trigonal PdNi6Au3Sn2 [P-3m1, trigonal] | rMS-RPBEl | calculated E_g: 0.00 eV
tetragonal Cs2TlCl5 [I4mm, tetragonal], -0.75% uniaxial strain along [110] | r2SCAN0 | calculated E_g: 4.48 eV
hexagonal Hf3Pt2NiAl3 [P-62m, hexagonal], +2.4% uniaxial strain along [0001], other dimensions held | HSE | calculated E_g: 0.00 eV
monoclinic Pb2STe [C2/m, monoclinic] | HSE | calculated E_g: 0.99 eV
trigonal VMo2Si2C5 [P3m1, trigonal] | DFT-LDA | calculated E_g: 0.00 eV
rhombohedral LiLuS2 [R-3m, rhombohedral], -1.5% biaxial strain in the (0001) plane | HSE | calculated E_g: 2.88 eV
FeCo15Ni4 [P4/mmm], at 2.5 GPa | GGA-PBEsol | calculated E_g: 0.00 eV
tetragonal MnPtZn2 [P4/mmm, tetragonal], at 2.5 GPa | GGA-PBEsol | calculated E_g: 0.00 eV
trigonal SnC8Si3 [P3m1, trigonal] | GFN1-xTB (tight binding) | calculated E_g: 0.00 eV
cubic InGeTe2 [Fd-3m, cubic] | GGA-PBEsol | calculated E_g: 0.00 eV
orthorhombic Ta4IrRhCo2 [Amm2, orthorhombic] | HSE | calculated E_g: 0.00 eV
trigonal WMoO6 [P3m1, trigonal] | sX-LDA | calculated E_g: 2.77 eV
orthorhombic Zr2Cu3AgSi4 [C222, orthorhombic] | HSE12s | calculated E_g: 0.00 eV
TiAu3 [Pm-3m] | HSE | calculated E_g: 0.00 eV
Pb4CdS4Te [I4/m], -0.5% uniaxial strain along [100] | GGA-PBEsol | calculated E_g: 0.45 eV
Nb3Ru [Pm-3n], +1% uniaxial strain along [111] | r2SCAN+rVV10 | calculated E_g: 0.00 eV
triclinic CuAgZnBr4 [P1, triclinic] | OFR2 | calculated E_g: 1.27 eV
MoIrCo5Al [Amm2], -1.5% biaxial strain in the (100) plane, other dimensions held | HSEsol | calculated E_g: 0.00 eV
tetragonal Sc8Fe3RuPd4 [I4/mmm, tetragonal], +0.5% uniaxial strain along [001] | r²SCAN | calculated E_g: 0.00 eV
tetragonal calcium titanium trioxide perovskite, -2.25% uniaxial strain along [001] | GGA-PBEsol | calculated E_g: 2.31 eV; vs observed: unstrained CaTiO3 (Pnma): band gap = 3.4 eV
Ir4AgCu [Amm2], -1.2% uniaxial strain along [010] | DFT-LDA | calculated E_g: 0.00 eV
tetragonal Cs2AgBr7 [I4/mmm, tetragonal], on the lattice of Rb2AgBr7 | GGA-PBEsol | calculated E_g: 0.42 eV
tetragonal TiNbS [P4/nmm, tetragonal] | HSE06+D3(BJ) | calculated E_g: 0.00 eV
rhombohedral In2Al5As4P3 [R3m, rhombohedral], at 2 GPa | r²SCAN | calculated E_g: 1.02 eV
monoclinic dipotassium pentaselenide (K2Se5) [C2/m, monoclinic], at 2 GPa | DFT-LDA | calculated E_g: 0.54 eV
Zn2Hg3SeTe4 [Immm] | HSE | calculated E_g: 0.00 eV
K2Al2Se3S [Pm] | TPSSh | calculated E_g: 3.79 eV
orthorhombic copper indium ditelluride (CuInTe2) [Pmn2_1, orthorhombic], +3% biaxial strain in the (001) plane, other dimensions held | r²SCAN | calculated E_g: 0.00 eV; vs observed: unstrained CuInTe2 (chalcopyrite, I-42d): band gap = 0.95 eV (298 K)
CuMgAlSe3 [Cm] | HSE | calculated E_g: 1.90 eV
BAlPSb [P-4m2] | GGA-PBEsol | calculated E_g: 0.00 eV
cubic TaPd [Pm-3m, cubic] | vdW-DF3-opt1 | calculated E_g: 0.00 eV
monoclinic Na2AuCoO4 [Pm, monoclinic] | GGA-PBEsol | calculated E_g: 0.53 eV